DFT results

At the r²SCAN ΔSCF on r²SCAN+rVV10 geometries level, a Ru atom (in C7H5O2Ru; bonded to 7 C, and to 2 Ru of the surface) of reacted RuCpEt(CO)2 (split into C7H5O2Ru (on Ru) and C2H5 (on Ru)) on (0001) face of ruthenium with 25% of its hcp hollows filled by oxygen in a 2×2 superstructure (surface concentration Γ = 0.99 nm⁻²) (remark: its lab check passed, but had no case like this; other products may be lower; less sure for a transition metal in a compound) shows a Ru 3d5/2 binding energy (referenced to the Fermi level, calibrated to one measured line) of 280.40 eV, a Ru 3d5/2 BE shift from the substrate signal of 0.40 eV, an initial-state contribution to the substrate-referenced ruthenium 3d5/2 binding-energy shift of -0.01 eV and a relaxation contribution to the Ru 3d5/2 chemical shift with respect to the substrate peak of 0.41 eV.